AgS (P-6m2) / r2SCAN / formation energy -0.06 eV per atom
Hf2Ge2Te5Se (P3m1) / r2SCAN+rVV10 / formation energy -0.67 eV per atom